Sc2HfZrTi4Sb4 in Amm2 | r2SCAN meta-GGA | density of electronic states g(E) within roughly 0.4 eV on either side of the Fermi level 0.791 states/eV per atom | maximum zone-centre vibrational frequency of the computational cell 291.1 1/cm | energy of mixing ΔE_mix (reference states: ScHfTi2Sb2 and ScZrTi2Sb2, both in space group I4mm) 0.134 meV/atom
CaRu2GeAs in I4mm, No. 107 | HSEsol | density of electronic states g(E) within roughly 0.4 eV on either side of the Fermi level 0.334 states/eV per atom
HfSnPt3Se10 in P3m1, No. 156, P = 1.5 GPa | LDA+SOC | density of electronic states g(E) within roughly 0.4 eV on either side of the Fermi level 0.212 states/eV per atom
Ta3Mo3Al2C4 in P-3m1, No. 164 | DFT-LDA | density of electronic states g(E) within roughly 0.4 eV on either side of the Fermi level 0.474 states/eV per atom
B5N2SbPAs in Cm | r²SCAN+SOC | density of electronic states g(E) within roughly 0.4 eV on either side of the Fermi level 0.050 states/eV per atom
Mg3Hf3NiPd5 in Cmm2 | optB88-vdW | density of electronic states g(E) within roughly 0.4 eV on either side of the Fermi level 0.595 states/eV per atom
Ca2AlF8 in C2/m, No. 12 | optB88-vdW | density of electronic states g(E) within roughly 0.4 eV on either side of the Fermi level 1.058 states/eV per atom
TaNbRu3 in Cmcm, No. 63 | HSEsol+SOC | density of electronic states g(E) within roughly 0.4 eV on either side of the Fermi level 0.383 states/eV per atom | energy of mixing ΔE_mix (reference states: Ta2Ru3 and Nb2Ru3, both in space group I4/mmm) -1.131 meV/atom
Sc4Ta4Sn3Ge in I4mm | vdW-DF3-opt1 | density of electronic states g(E) within roughly 0.4 eV on either side of the Fermi level 0.744 states/eV per atom
Co3InN in Pm-3m, No. 221 | r2SCAN meta-GGA | density of electronic states g(E) within roughly 0.4 eV on either side of the Fermi level 0.410 states/eV per atom | spin polarization P close to the Fermi level -53.35 % | maximum spin magnetic moment on a single atom 1.125 μB
CaZr2Ir2 in Fmmm, No. 69 | HSE12s | density of electronic states g(E) within roughly 0.4 eV on either side of the Fermi level 0.561 states/eV per atom
Fe4CoSn in P4/mmm, No. 123 | r2SCAN meta-GGA | density of electronic states g(E) within roughly 0.4 eV on either side of the Fermi level 0.652 states/eV per atom | spin polarization P close to the Fermi level -50.25 % | maximum zone-centre vibrational frequency of the computational cell 280.7 1/cm | maximum spin magnetic moment on a single atom 2.962 μB
NbV2Au9 in P-3m1 | GGA-PBEsol | density of electronic states g(E) within roughly 0.4 eV on either side of the Fermi level 1.097 states/eV per atom | spin polarization P close to the Fermi level 28.85 % | maximum zone-centre vibrational frequency of the computational cell 179.9 1/cm | maximum spin magnetic moment on a single atom 2.652 μB
BaSr2Ca3Mg6 in C2/m, No. 12 | TM | density of electronic states g(E) within roughly 0.4 eV on either side of the Fermi level 0.878 states/eV per atom | energy of mixing ΔE_mix (reference states: BaCaMg2 and SrCaMg2, both in space group P4/mmm) 2.121 meV/atom
LaRu2SiGeN in I4mm | r2SCAN meta-GGA | density of electronic states g(E) within roughly 0.4 eV on either side of the Fermi level 0.399 states/eV per atom | maximum zone-centre vibrational frequency of the computational cell 895.2 1/cm
fluorite-type CoSi2 in Fm-3m, No. 225 | MS-B86bl | density of electronic states g(E) within roughly 0.4 eV on either side of the Fermi level 0.311 states/eV per atom
Ti4NbWAl6 in C2/m, No. 12 | HISS | density of electronic states g(E) within roughly 0.4 eV on either side of the Fermi level 0.457 states/eV per atom
Al2B5N6P in R3m, No. 160, (0001) biaxial strain, ε = +1.5% | DFT-LDA | density of electronic states g(E) within roughly 0.4 eV on either side of the Fermi level 0.027 states/eV per atom
Sr3CaPt6Cu2 in R3m | GGA-PBEsol | density of electronic states g(E) within roughly 0.4 eV on either side of the Fermi level 0.469 states/eV per atom | shear modulus (VRH average) 51.15 GPa | Young's modulus E in the Hill approximation 134.5 GPa | maximum zone-centre vibrational frequency of the computational cell 220.8 1/cm | energy of mixing ΔE_mix (reference states: Ca2Pt3Cu and Sr2Pt3Cu, both in space group R-3m) 3.998 meV/atom | polycrystalline Poisson's ratio ν (Hill average) 0.315
Sc2Co2RuIr in C2/m, No. 12 | r2SCAN meta-GGA | density of electronic states g(E) within roughly 0.4 eV on either side of the Fermi level 0.758 states/eV per atom | spin polarization P close to the Fermi level -22.14 % | maximum zone-centre vibrational frequency of the computational cell 325.1 1/cm | maximum spin magnetic moment on a single atom 1.838 μB
Ag4Pb2S2Te3Se in P1, No. 1 | r2SCAN meta-GGA | density of electronic states g(E) within roughly 0.4 eV on either side of the Fermi level 0.464 states/eV per atom | shear modulus (VRH average) 9.17 GPa | Young's modulus E in the Hill approximation 25.67 GPa | polycrystalline Poisson's ratio ν (Hill average) 0.400 | longitudinal wave velocity of the polycrystalline aggregate 2.965 km/s | polycrystalline shear wave velocity 1.212 km/s
Sn3Ge5 in P-43m, No. 215 | r2SCAN meta-GGA | density of electronic states g(E) within roughly 0.4 eV on either side of the Fermi level 0.057 states/eV per atom | maximum zone-centre vibrational frequency of the computational cell 249.1 1/cm | enthalpy of mixing ΔH_mix with respect to pure Fd-3m germanium and Fd-3m tin 45.68 meV/atom
TiCrRu5Ir in Amm2, No. 38 | HSE06 hybrid DFT | density of electronic states g(E) within roughly 0.4 eV on either side of the Fermi level 0.743 states/eV per atom | maximum zone-centre vibrational frequency of the computational cell 240.1 1/cm
MgTiPd2 in Immm, No. 71 | HISS | density of electronic states g(E) within roughly 0.4 eV on either side of the Fermi level 0.575 states/eV per atom
ZrTa2PdZn2 in I4mm, No. 107 | r2SCAN meta-GGA | density of electronic states g(E) within roughly 0.4 eV on either side of the Fermi level 0.783 states/eV per atom | maximum zone-centre vibrational frequency of the computational cell 225.2 1/cm
SrN in C2/m | r²SCAN+SOC | density of electronic states g(E) within roughly 0.4 eV on either side of the Fermi level 0.450 states/eV per atom
Ti2Zr3S4Se6 in P3m1, No. 156 | rVV10 | density of electronic states g(E) within roughly 0.4 eV on either side of the Fermi level 0.302 states/eV per atom
Ca2RuRhN2 in Pmmm, No. 47 | r²SCAN+SOC | density of electronic states g(E) within roughly 0.4 eV on either side of the Fermi level 0.462 states/eV per atom
In4Pb3GeTe4 in Cm, No. 8 | DFT-LDA | density of electronic states g(E) within roughly 0.4 eV on either side of the Fermi level 0.152 states/eV per atom
Ti2Rh3Au in P2/m | GGA-PBEsol | density of electronic states g(E) within roughly 0.4 eV on either side of the Fermi level 0.662 states/eV per atom | maximum zone-centre vibrational frequency of the computational cell 290.9 1/cm
La4Pt3O8 in I4/mmm, No. 139 | GGA-PBEsol | density of electronic states g(E) within roughly 0.4 eV on either side of the Fermi level 0.177 states/eV per atom
Ni3Rh in Pm-3m, No. 221 | GGA-PBEsol | density of electronic states g(E) within roughly 0.4 eV on either side of the Fermi level 1.620 states/eV per atom | spin polarization P close to the Fermi level -34.41 % | maximum spin magnetic moment on a single atom 0.676 μB